| crystal | space group | system | method | remark | result |
|---|---|---|---|---|---|
| bixbyite In2O3 | - | indium vacancy, charge +2, spin 3/2, on the In site with 6 O at a mean 2.19 Å, about C2 symmetry, nucleus: In with 6 O at 2.15 to 2.24 Å, 4.79 Å from the atom with the most spin | DD-PBE0 on HSE06 geometries | a lower, rearranged state exists; the state is in doubt; the ground state is unsure; the sign means little, as η is near 1 | quadrupole coupling eQVzz/h of ¹¹⁵In -81.1 MHz |
| ZnGaInO4 | P2/m, No. 10 | vacancy–tin complex (V_{Zn}–Sn_{Ga}), Ga and Zn ordered in rows, charge 0, spin 1/2, about C1 symmetry, nucleus: In with 6 O at 2.13 to 2.22 Å, 2.22 Å from the atom with the most spin, the lower in isotropic coupling's size of 2 such | PBEsol on HSE06 geometries | this charge is never the stable one | quadrupole coupling eQVzz/h of ¹¹⁵In 186 MHz; net spin on the atom (in its Voronoi cell) -0.003 electrons |